DFT results

1. vacuum-separated HfO2 (001) slab containing 4 cation planes and constructed from the non-centrosymmetric orthorhombic structure (space group Pca2_1), polar axis: c, supercell: 1×2, negative-to-positive face transfer: 1 O²⁻ per 52 Å²: one-shot HSE06 on r2SCAN+rVV10 orbitals and geometries (remark: not checked against measurements; it may have no barrier to the lower form; rough, as the bare film leaves this phase; only metastable) energy change ΔE on adding charges to the faces of the bare film, per pair (negative if exothermic) 3.307 eV
2. β-Ga2O3 (C2/m), In on Ga's site next to S on O's site, charge +1, spin 1/2, on the O site with 3 Ga at a mean 1.91 Å and the Ga site with 6 O at a mean 2.00 Å, about C1 symmetry, nucleus: Ga with 4 O at 1.81 to 1.89 Å, 2.88 Å from the atom with the most spin: HSE06 (remark: this charge is never the stable one; the isotropic part lacks core polarization) gallium-69 contact hyperfine constant -41.1 MHz, ⁶⁹Ga anisotropic hyperfine parameter b (A∥ = a + 2b) -1.16 MHz
3. hafnium zirconium oxide (HfZrO4) (Pc), lanthanum substituting for hafnium adjacent to the hydrogen interstitial, polar orthorhombic phase, Hf and Zr in alternate (001) planes, charge -1, spin 1/2, about C1 symmetry, nucleus: Zr with 7 O at 2.03 to 2.30 Å, 3.53 Å from the atom with the most spin: PBEsol on HSE06 geometries (remark: this charge is never the stable one) net spin within the atom's Voronoi cell 0.009 electrons
4. polar o-ZrO2 with 12.5% of the cations replaced by Ti, (111) film, +2% biaxial strain, Zr28Ti4O64 SQS cell, homogeneous polarization switching via the tetragonal phase: PBEsol (remark: the same calculation in r2SCAN+rVV10 missed its lab check; the polar phase is strongly distorted; real films switch at far lower fields) intrinsic coercive field from the maximum slope of the switching path, forward 5.9 MV/cm, intrinsic coercive field from the maximum slope of the switching path, backward 6.3 MV/cm
5. elementary step CH3CH2OH* ⟶ CH3CH2O* + H* on a Ru(0001) surface precovered with 2,4-dimethylpentadienyl (C7H11) at 1.3 nm⁻², 1.59 nm² cell, dmpd: 2,4-dimethylpentadienyl: optB88-vdW//rev-vdW-DF2 (remark: the same calculation in rev-vdW-DF2 missed its lab check on clean surfaces' barriers) energy barrier for the surface reaction from the adsorbed initial state 0.64 eV, reverse activation barrier from the separately adsorbed products 1.27 eV
6. single layer of MoS2, one impact of a neutral 50 eV Ar atom, target at 0 K, bombarded at 75° to the normal, line of incidence 1.18 and 0.63 Å from two S atoms in the top surface plane, when the incident particle experiences the largest force: PBEsol on r2SCAN geometries (remark: not checked against measurements; one trajectory, not a mean) potential energy with respect to the substrate at rest and the projectile at infinite separation 5.58 eV
7. Mg-doped tetragonal (P42/nmc) Hf0.75Zr0.25O2 with Mg on 3.12% of cation sites and compensating vacancies on 1.56% of O sites, zero stress, one Hf23Zr8MgO63 special quasirandom structure (SQS): LDA (remark: the same calculation in r2SCAN+rVV10 missed its lab check) relative energy with respect to the ferroelectric Pca2_1 phase 33.8 meV per formula unit
8. NaCl-type Al0.75Sc0.25N with 2.08% Mg and 2.08% Hf substitution on the cation sublattice, zero stress, one Al34Sc12HfMgN48 special quasirandom structure (SQS): LDA (remark: the same calculation in r2SCAN+rVV10 missed its lab check) energy relative to the wurtzite phase 43.2 meV per formula unit
9. monoclinic O2Zr, gallium substituting for zirconium adjacent to niobium substituting for zirconium, charge 0, atom: Ga with 6 O at 1.92 to 2.21 Å, part of the defect: HSE06 ΔSCF on r2SCAN geometries (remark: such values missed their lab check, which had only other elements) ΔEB(Ga 2p) relative to Ga_Zr (q = -1) 0.13 eV
10. magnesium zinc selenide (MgZn7Se8) (F-43m), bismuth substituting for zinc, chemically ordered alloy, 4b site, 4 Se neighbors, mean bond length 2.47 Å: HSE06 luminescence band width at room temperature for capture of a hole by the defect with charge 0 0.44 eV
11. fluorinated w-ZnO(10-10) (11.9 F/nm²), ligand transfer F* + SiCl3(CH3) → Cl* + SiFCl2(CH3), which hands Cl to a top Zn atom (originally bonded to 4 F and 1 O), cell area 1.34 nm²: RPBE//r2SCAN+rVV10 (remark: not checked against measurements; the surface is metastable, as it has a lower form) energy of the most strongly bound state found relative to the separated reactants -0.38 eV, ΔE_rxn from the most strongly bound state found to the separated products -0.49 eV
12. anatase TiO2(001) surface hydroxylated with 4.7 singly coordinated (terminal) OH per nm², reaction O-H* + SiH2(NEt2)2 → O-SiH2(NEt2)* + HNEt2 (first ligand exchange), surface supercell of 1.28 nm²: rev-vdW-DF2//r2SCAN+rVV10 (remark: r2SCAN+rVV10 missed its lab check on barriers; a barrierless path may exist; a higher saddle may lie on the way; the saddle covers only a later part of the step) forward barrier from the beginning of the reaction path 0.09 eV, transition state energy with respect to the isolated reactants -0.92 eV, maximum uphill energy along the full pathway through desorption, from any state to any later one 0.38 eV
13. a single Ru adatom on Ta(110) with Bi in a quarter of its top layer: PBEsol (remark: not checked against measurements; the adatom is metastable, as it's lower once it enters or rearranges the surface; it may sink or react before it hops; probably depends on the cell's size; the added element's arrangement is assumed) energy barrier for the exchange mechanism with a surface atom 0.499 eV
14. gaseous NbCl3(NEtMe), name: trichloro(ethylmethylamido)niobium: ωB97M-V//ωB97X-D3(BJ) (remark: not checked against measurements) adiabatic ionization energy 7.05 eV
15. O2 on GaN(10-10) with full OH coverage of the top Ga atoms and full H coverage of the top N atoms (one per atom), undissociated, 1.01 molecules/nm²: ωB97M-V//r2SCAN+rVV10 (remark: not checked against measurements) Ead (negative values indicate attraction to the surface) -0.16 eV
16. diamond cubic Si (Fd-3m), In on Si's site next to interstitial Ni, charge 0, spin 1/2, about Cs symmetry, nucleus: Si with 4 Si at 2.33 to 2.36 Å, 4.47 Å from the atom with the most spin, mean of 2 alike: HSE06 (remark: the isotropic part lacks core polarization) ²⁹Si a_iso -18.6 MHz, ²⁹Si dipolar hyperfine coupling T (A∥ = a_iso + 2T) -3.06 MHz